r2SCAN run on RbPoO2(OH) [P-1] finished: mean electron mass = 0.96 m_e
r2SCAN run on BaRhF6 [R-3] finished: electrons per atom (filled shells, Ba 5p) = 6.0, band centre from the valence band top (filled shells, Ba 5p) = -10.30 eV, electrons per atom (filled shells, Rh 4d) = 6.6, band centre from the valence band top (filled shells, Rh 4d) = -3.28 eV, electrons per atom (filled shells, F 2p) = 5.6, band centre from the valence band top (filled shells, F 2p) = -3.61 eV
r2SCAN+rVV10 run on KTl3U2S6 [C2/m] finished: electron mass (along b) = 16 m_e, electron mass (along c) = 31 m_e
r2SCAN run on La2MgGa [P4/mmm] finished: absorption of a small sphere in water (400 to 700 nm) = 16 μm²/μm³, absorption of a small sphere in water (700 to 1350 nm) = 3.8 μm²/μm³
r2SCAN run on FeRhAs6 [C2/m] finished: mean Bader basin volume (Fe) = 11.4 Å³, mean Bader basin volume (Rh) = 17.0 Å³, mean Bader basin volume (As) = 19.8 Å³
HSE06 run on Cs2Li2RhO4 [Immm] finished: calculated least direct gap = 1.87 eV
r2SCAN run on tetragonal Mg2CoH5 finished: bulk over shear modulus = 1.27, longitudinal sound speed = 7.32 km/s, transverse sound speed = 4.53 km/s, mean sound speed = 5.00 km/s, Debye temperature = 745 K, minimum lattice thermal conductivity = 2.3 W/(m K)
r2SCAN run on Mg3In4Sn [C2/m] finished: unscreened plasma energy of free electrons = 7.46 eV, least unscreened plasma energy over polarisations = 6.43 eV, lowest plasmon = 11.56 eV, plasmonic quality −ε1/ε2 at 633 nm = 1.9, sunlight absorbed by an opaque piece = 16 %, daylight through a 10 nm film = 23 %
r2SCAN+rVV10 run on La6Bi3SbAs2 [C2/m] finished: bulk modulus = 59 GPa
r2SCAN+rVV10 run on HgAs2 [C2/m] finished: mean interband ε2 from 800 to 2500 nm = 14
r2SCAN+rVV10 run on C13H14CuN2O6 [P-1] finished: volume = 9.3 Å³/atom
r2SCAN run on Ba3Ru2TaO9 [P63/mmc] finished: mean Bader basin volume (Ba) = 21.3 Å³, mean Bader basin volume (Ru) = 10.8 Å³, mean Bader basin volume (Ta) = 8.9 Å³, mean Bader basin volume (O) = 12.1 Å³
r2SCAN run on Pd2Pt5Cu2 [C2/m] finished: reflectance (450 nm) = 66 %, reflectance (550 nm) = 71 %, reflectance (633 nm) = 74 %, reflectance (650 nm) = 74 %
r2SCAN run on Ca5Mg4In [P4/mmm] (remark: metallic, and in good metals electrons carry most of the heat) finished: bulk over shear modulus = 1.62, longitudinal sound speed = 4.83 km/s, transverse sound speed = 2.81 km/s, mean sound speed = 3.11 km/s, Debye temperature = 296 K, minimum lattice thermal conductivity = 0.59 W/(m K)
r2SCAN+U run on inverse spinel NiFe2O4 [Imma] finished: field gradient Vzz (Ni) = 1.38 ×10²¹ V/m², field gradient's asymmetry (Ni) = 0.16, quadrupole coupling size (Ni) = 5.40 MHz, highest NQR line (Ni) = 2.71 MHz
r2SCAN run on SrRuO3 [P63mc] finished: mean electron mass = 2.60 m_e
r2SCAN run on SrPt3P [P4mm] finished: unscreened plasma energy of free electrons = 4.72 eV, least unscreened plasma energy over polarisations = 4.20 eV, lowest plasmon = 14.88 eV, plasmonic quality −ε1/ε2 at 633 nm = 0.19, sunlight absorbed by an opaque piece = 41 %, daylight through a 10 nm film = 26 %
r2SCAN run on PbGaNpO5 [C2/c] finished: hole mass (at 11° from the normal to the ab plane) = 4.2 m_e, hole mass (along b) = 16 m_e, hole mass (at 11° from a) = 21 m_e
r2SCAN shifted to the HSE06 gap run on Na4MnGe2Se6 [C2] finished: calculated onset above band gap = 0.16 eV, onset of direct absorption at 10 per μm = 3.14 eV, direct absorption at 589 nm = 0.00 per μm, efficiency of an ideal solar cell 0.5 μm thick by direct absorption = 6.5 %
r2SCAN+U run on Mg2TiTa2O8 [C2/c] finished: energy above hull = 56 meV/atom, density = 6.55 g/cm³, formation energy with spin-orbit coupling = -3.097 eV/atom
r2SCAN+rVV10 shifted to the HSE06 gap run on Na3CeY3Se8 [R-3m] finished: refractive index at 589 nm (across c) = 2.72, refractive index at 589 nm (along c) = 2.41
r2SCAN run on Fe6Co [R-3] finished: site moments (Fe) = 2.79 μB, site moments (Co) = 1.99 μB
r2SCAN run on TaFeRuIr [Pmmm] finished: elastic constant (C44) = 125 GPa, elastic constant (C55) = 160 GPa, elastic constant (C66) = 160 GPa
r2SCAN+rVV10 run on C8H18F6O6P2S2 [R-3m] finished: field gradient Vzz (S) = 2.73 ×10²¹ V/m², field gradient's asymmetry (S) = 0.00, quadrupole coupling size (S) = 4.58 MHz, highest NQR line (S) = 2.29 MHz, field gradient Vzz (F) = 27.3 ×10²¹ V/m², field gradient's asymmetry (F) = 0.00